{"compound": "(113)-oriented B3NiW3 surface", "space_group": "Cmcm", "method": "the study of adsorption in HSE06+D4 (starting from r2SCAN's structures)", "energy change on hydrogen adsorption using the HSE06 hybrid functional with Grimme's D4 dispersion [eV]": -1.029}
{"compound": "Hf3TiN4", "space_group": "R-3m", "system": "(01-18) surface", "method": "the study of adsorption in HSE06+D4 (starting from r2SCAN's structures)", "energy change on hydrogen adsorption using the HSE06 hybrid functional with Grimme's D4 dispersion [eV]": -0.75}
{"compound": "(010)-oriented Ho2PSe surface", "space_group": "Pmmn", "method": "the study of adsorption in HSE06+D4 (starting from r2SCAN's structures)", "energy change on hydrogen adsorption using the HSE06 hybrid functional with Grimme's D4 dispersion [eV]": 0.09}
{"compound": "(0001)-oriented Sn2Te3 surface", "space_group": "R-3m", "method": "the study of adsorption in HSE06+D4 (starting from r2SCAN+rVV10's structures)", "energy change on hydrogen adsorption using the HSE06 hybrid functional with Grimme's D4 dispersion [eV]": 0.66}